Computed values

We ran vdW-DF-cx on ZrSe2 (P42/nmc) and found that its mean atomic volume is 23.9 A^3/atom.
When Mo4SSe7 (Pm, #6) (uniaxial [100] strain of -2%) is calculated with PBE0@PBE, the computed smallest direct gap is 2.320 eV.
We ran DFT-PBEsol on MgGeN2 (P3m1, #156) (-1% isotropic strain within the (0001) plane) (remark: doubtful: the gap is so narrow that the bands may be inverted) and found that its CBM effective mass is 0.13 mₑ.
We ran PET-OMAD-S (machine-learned potential) on GeSi2O6 (C2, #5) (+2% axial strain along [001] at fixed cross-section) and found that its ΔE vs. the undeformed cell is 1.551 meV/atom and its uniaxial stress (tension positive) is 1.855 GPa.
We ran DFT-PBEsol on PbSi5N8 (F-43m) (on the lattice of GeSi5N8) and found that its computed band gap is 2.89 eV.
When Heusler TiRu2Al (Fm-3m) is calculated with MACE-MPA-0 (machine-learned potential), the mean atomic volume is 14.3 A^3/atom.
When NaBiNb2O6 (Fm-3m, #225) is calculated with SevenNet-l3i5 (machine-learned potential), the E_f is -2.00 eV per atom.
When GaAl3N4 (Cm, #8) (-0.5% isotropic strain within the (001) plane) is calculated with PBE+D3, the mean atomic volume is 10.7 A^3/atom.
We ran DFT-PBEsol on WGeSi (Fdd2, #43) and found that its mean atomic volume is 14.2 A^3/atom.
When NaSnP (P6_3mc, #186) is calculated with DFT-r2SCAN, the low-frequency dielectric constant is 13.6.
We ran rev-vdW-DF2 on tetragonal PbO (+2.25% isotropic strain within the (001) plane) and found that its frequency of the lowest Γ-point optical mode (negative values denote imaginary frequencies) is 81.16 cm-1.
We ran WC on orthorhombic PtSi (Pnma) (+1% uniaxial strain along [100]) and found that its D(E) averaged from about 0.2 eV below to about 0.2 eV above E_F is 0.235 states/eV per atom.